Cd4Hg2S5Te in P3m1, No. 156 / PBE (remark: without LO-TO splitting) / highest zone-center phonon 274 cm-1
Mg3AsH3 in Pm-3m, No. 221 / PBEsol (remark: without LO-TO splitting) / highest zone-center phonon 601 cm-1
CsBiO2 in C2/c, No. 15, same cell size and shape as RbBiO2 / PET-OMAD-S (machine-learned potential) (remark: without LO-TO splitting) / highest zone-center phonon 529 cm-1
ordered W0.5Mo0.5Se2, free-standing 2D crystal, -2% in-plane biaxial strain / Stillinger-Weber (force field) (remark: without LO-TO splitting) / highest zone-center phonon 392 cm-1
TaTe2 in R-3m, No. 166 / vdW-DF2 (remark: without LO-TO splitting) / highest zone-center phonon 187 cm-1
Ni3Ag2Cu3Al4 in P3m1, No. 156 / MACE-MPA-0 (machine-learned potential) (remark: without LO-TO splitting) / highest zone-center phonon 304 cm-1
MoAl2 in P4/mmm, No. 123 / PET-OMat-S (machine-learned potential) (remark: without LO-TO splitting) / highest zone-center phonon 379 cm-1
KBaI3 in P4/mbm, No. 127 / PW91 (remark: without LO-TO splitting) / highest zone-center phonon 125 cm-1
ordered Ga0.75Al0.25N in P3m1, No. 156 / PBEsol (remark: without LO-TO splitting) / highest zone-center phonon 757 cm-1
SrCaRu2O6 in Imm2, No. 44 / SevenNet-l3i5 (machine-learned potential) (remark: without LO-TO splitting) / highest zone-center phonon 561 cm-1
WSeTe, free-standing 2D crystal, +4.8% in-plane biaxial strain / MACE-MPA-0 (machine-learned potential) (remark: without LO-TO splitting) / highest zone-center phonon 240 cm-1
Ba3ZrSn2O9 in P4/mmm / MACE-MPA-0 (machine-learned potential) (remark: without LO-TO splitting) / highest zone-center phonon 657 cm-1
ZnScGaC2 in P-4m2, No. 115 / PBEsol (remark: without LO-TO splitting) / highest zone-center phonon 525 cm-1
Nb3CrN4 in C2/m, No. 12 / MACE-MPA-0 (machine-learned potential) (remark: not the ground state; without LO-TO splitting) / highest zone-center phonon 486 cm-1
ordered Hf0.5Zr0.5O2 in Cmmm, No. 65, uniaxial [100] strain of +3%, laterally clamped / PBEsol (remark: without LO-TO splitting) / highest zone-center phonon 755 cm-1
Hg2NBr in R3m, No. 160, under 4 GPa / PBE+D3(BJ) (remark: without LO-TO splitting) / highest zone-center phonon 467 cm-1